compound  system  method  remark  change from the bulk in the spacing between cation layers 7 and 8 (counted from the polarization's positive face) [%]
slab model of the orthorhombic Pca21 Hf0.5Zr0.5O2 (101) surface (free-standing, 8 cation layers)  P ∥ c, alternating Hf/Zr planes, 1 × (OH⁻ on the P+ face, H⁺ on the P− face) adsorbed per 37 Å²  r2SCAN+rVV10  not checked against measurements  -10.3
a free-standing (101) film of 8 cation layers cut from polar orthorhombic (Pca21) HfO2  polar axis c, 1×2 cell, with 3 × (OH⁻ added on the positive face and H⁺ added on the negative face) per 73 Å² cell  r2SCAN+rVV10  not checked against measurements  -5.9
slab model of the orthorhombic Pca21 ZrO2 (111) surface (free-standing, 8 cation layers)  polar axis: c, in-plane lattice: relaxed, reference area: as cut, adsorbates: none  r2SCAN+rVV10  this method missed its lab check  0.6